DFT results

Crystal	Space group	Case	Method	Remark	Result
RuIr₂NiAl₄	P4mm	neutral vacant Ir site (8-fold site), simulation box of 32 atoms	DFT-LDA	-	D(E) averaged from about 0.4 eV below to about 0.4 eV above EF 0.321 states/eV per atom
(112̄0) Mo₂GaC surface	R3m	7.5 Å slab	r2SCAN meta-GGA	-	⟨dNN⟩ 2.196 Å; film thickness (nucleus to nucleus) 6.352 Å; shortest interatomic distance d_min 1.982 Å
(112̄0) CoCu₂Al₄ surface	R3̄m	5.5 Å slab	r²SCAN+rVV10	doubtful	spin polarisation near the Fermi level -2.80 %
(101̄0) LaRh₂NiGa₄ surface	R3̄m	3.6 Å slab	r2SCAN meta-GGA	-	⟨dNN⟩ 2.449 Å; film thickness (nucleus to nucleus) 4.359 Å; shortest interatomic distance d_min 2.308 Å